PBE gives the B20 ruthenium monosilicide (001) surface (d_slab = 7.1 Å) a surface energy per unit area of 2.1 J/m^2.
PBEsol gives the orthorhombic Ca2PtZn (010) surface (space group Amm2) (d_slab = 8.4 Å) (remark: doubtful: it includes the strain energy of another functional's geometry) a surface energy per unit area of 0.8 J/m^2.
PET-MAD-S 1.6 (machine-learned potential) predicts that the rhombohedral Al2CS (11-20) surface (space group R3m) (d_slab = 5.1 Å) has a surface energy per unit area of 1.0 J/m^2.
LAK gives the (10-10) surface of wurtzite InSb (space group P63mc) (16.2 Å film) (remark: doubtful: it includes the strain energy of another functional's geometry) a surface energy per unit area of 0.4 J/m^2.
LDA gives the (100) surface of MgZn2Te3 (space group Imm2) (4.4 Å film) (remark: doubtful: it includes the strain energy of another functional's geometry) a surface energy per unit area of 0.4 J/m^2.
PBE+D3 predicts that the (110) surface of thortveitite-type Cd2As2O7 (space group C2/m) (11.1 Å film) has a surface energy per unit area of 0.6 J/m^2.
PBEsol predicts that the trigonal MgCdZn2O4 (11-20) surface (space group P3m1) (d_slab = 6.6 Å) has a surface energy per unit area of 1.0 J/m^2.
PBE predicts that the rhombohedral Ni2Cu3 (10-11) surface (space group R-3m) (d_slab = 8.7 Å) has a surface energy per unit area of 1.9 J/m^2.
PET-MAD-S 1.6 (machine-learned potential) gives the (110) surface of gamma-TiCu (space group P4/nmm) (4.4 Å film) a surface energy per unit area of 2.0 J/m^2.
PET-OMat-S (machine-learned potential) predicts that the tetragonal MoGeSi (110) surface (space group I4mm) (d_slab = 6.9 Å) has a surface energy per unit area of 1.7 J/m^2.
r2SCAN predicts that the orthorhombic TiCoSi (100) surface (space group Pnma) (d_slab = 9.1 Å) (remark: doubtful: it includes the strain energy of another functional's geometry) has a surface energy per unit area of 2.8 J/m^2.
PBE+D3(BJ) gives a (100) slab of tetragonal bismuth oxysulphide (Bi2O2S) (space group I4/mmm) (d_slab = 3.8 Å) (remark: doubtful: it includes the strain energy of another functional's geometry) a surface energy per unit area of 0.6 J/m^2.
PBE gives a (100) slab of monoclinic barium selenite (BaSeO3) (space group P21/m) (d_slab = 8.9 Å) (remark: doubtful: it includes the strain energy of another functional's geometry) a surface energy per unit area of 0.5 J/m^2.
PET-OMAD-S (machine-learned potential) predicts that the orthorhombic In3PAs2 (100) surface (space group Imm2) (d_slab = 8.5 Å) has a surface energy per unit area of 0.6 J/m^2.
r2SCAN predicts that the hexagonal ReFe3 (0001) surface (space group P63/mmc) (d_slab = 6.0 Å) (remark: doubtful) has a surface energy per unit area of 3.3 J/m^2.
PBE+D3 gives the (001) surface of MgO (space group Fm-3m) (4.3 Å film) a surface energy per unit area of 1.2 J/m^2. In the lab, it shows a surface energy of 1.2 J/m² (rock-salt, (001) face).
PBEsol gives a (11-20) slab of trigonal silicon dicarbide (SiC2) (space group P-3m1) (d_slab = 7.3 Å) a surface energy per unit area of 1.9 J/m^2.
LDA gives the (101) surface of CoNiSi4 (space group P4/mmm) (12.4 Å film) (remark: doubtful: it includes the strain energy of another functional's geometry) a surface energy per unit area of 1.6 J/m^2.
optB88-vdW predicts that the L11 NiCu (11-20) surface (space group R-3m) (d_slab = 7.4 Å) has a surface energy per unit area of 2.5 J/m^2.
PBEsol gives the NiAs-type scandium monotelluride (10-10) surface (d_slab = 14.0 Å) a surface energy per unit area of 0.7 J/m^2.
PET-OMAD-S+D3(BJ) (machine-learned potential) predicts that the trigonal Ga2AlP3 (11-20) surface (space group P3m1) (d_slab = 3.9 Å) has a surface energy per unit area of 1.0 J/m^2.
PET-OMat-S (machine-learned potential) predicts that the (001) surface of Te (space group Pm-3m) (6.4 Å film) has a surface energy per unit area of 0.2 J/m^2.
PBE gives a (11-20) slab of trigonal silver gallate (AgGaO2) (space group P3m1) (d_slab = 7.7 Å) (remark: doubtful: it includes the strain energy of another functional's geometry) a surface energy per unit area of -0.2 J/m^2.
PBEsol predicts that the (100) surface of In2GaNAs2 (space group Imm2) (7.7 Å film) has a surface energy per unit area of 0.4 J/m^2.
PBE predicts that the tetragonal ZrTaC2 (110) surface (space group P4/mmm) (d_slab = 4.6 Å) has a surface energy per unit area of 1.6 J/m^2.
PBE predicts that the orthorhombic AgBiS (010) surface (space group Pnma) (d_slab = 4.4 Å) has a surface energy per unit area of 0.2 J/m^2.
PBEsol predicts that the (001) surface of bcc Fe (space group Im-3m) (7.1 Å film) (remark: doubtful: it includes the strain energy of another functional's geometry) has a surface energy per unit area of 3.0 J/m^2. Experiment gives Fe (δ, Im-3m) a mean surface energy of 2.08 J/m² (solid at melting point).
PET-OMat-S (machine-learned potential) predicts that the (11-20) surface of CdSnTe3 (space group R3m) (4.4 Å film) has a surface energy per unit area of 0.0 J/m^2.
PBE gives the chalcopyrite copper aluminium ditelluride (110) surface (d_slab = 4.3 Å) a surface energy per unit area of 0.3 J/m^2.
PBE predicts that the tetragonal In3Ga2As5 (100) surface (space group I-4m2) (d_slab = 8.5 Å) has a surface energy per unit area of 0.5 J/m^2.
r2SCAN gives the orthorhombic Y4SeSTe4 (100) surface (space group Imm2) (d_slab = 8.9 Å) (remark: doubtful: it includes the strain energy of another functional's geometry) a surface energy per unit area of 0.7 J/m^2.
BLYP predicts that the (001) surface of InI (space group Cmcm) (9.4 Å film) (remark: doubtful: it includes the strain energy of another functional's geometry) has a surface energy per unit area of 0.0 J/m^2.